{"compound": "amorphous SiO2 slab bearing 4.1 OH per square nanometer of surface", "system": "band of the rock of CH3 bonded to N (mixed with the rock of CH3 bonded to C; the higher in wavenumber of 2 such; 2 modes per cell) at the reacting site after the step O-H* + O-Hf(NEtMe)3* → (O)2Hf(NEtMe)2* + HNEtMe (earlier: Hf(NEtMe)4 binds at O-H and loses NEtMe as HNEtMe), 1.5 nm² surface cell", "method": "r2SCAN+rVV10", "remark": "such values missed their lab check in r2SCAN+rVV10; one small patch, and a learned potential made the glass; the product may have lower forms", "harmonic wavenumber of the band's lowest mode [cm-1]": 1239, "harmonic wavenumber of the band's highest mode [cm-1]": 1249, "harmonic wavenumber (as seen by a field normal to the surface) [cm-1]": 1248, "harmonic wavenumber (as seen by a field parallel to the surface) [cm-1]": 1242}
{"compound": "amorphous InGaZnO4", "system": "O atom (bonded to 1 In and 2 Ga at 1.84 to 2.12 Å), quenched structure 8, no defects", "method": "r2SCAN with semicore states", "remark": "such values missed their lab check; a learned potential made the glass", "quadrupole coupling C_Q of ¹⁷O [MHz]": -4.03}
{"compound": "monoclinic HfO2", "space_group": "P21/c", "system": "interstitial Hf, charge -1, spin 1/2, about C1 symmetry, nucleus: Hf with 7 O at 2.04 to 2.25 Å, 5.16 Å from the atom with the most spin", "method": "DD-PBE0 on HSE06 geometries", "net spin on the atom (in its Voronoi cell) [electrons]": 0.010}
{"compound": "reaction Ru(CH2CHCHCH2)(PhEt)* → Ru(CH2CHCHCH)(PhEt)* + H* on Ru(0001) precovered with 1.3 PhEt per nm²", "system": "1.59 nm² cell, PhEt: ethylbenzene", "method": "RPBE//rev-vdW-DF2", "remark": "the reactant is unbound in this method, so this means little", "activation barrier from the adsorbed reactant [eV]": 0.67}
{"compound": "4H-carborundum", "space_group": "P63mc, No. 186", "system": "complex formed by a Si-on-C antisite and interstitial H, 4H polytype, charge 0, spin 1/2, on the hexagonal site of C, about Cs symmetry, nucleus: C with 4 Si at 1.87 to 1.89 Å, 3.61 Å from the atom with the most spin", "method": "DD-PBE0 on HSE06 geometries", "remark": "this charge is never the stable one", "isotropic ¹³C hyperfine coupling a [MHz]": 40.0, "axial ¹³C hyperfine coupling b (A∥ = a + 2b) [MHz]": 3.96, "net spin on the atom (in its Voronoi cell) [electrons]": 0.043}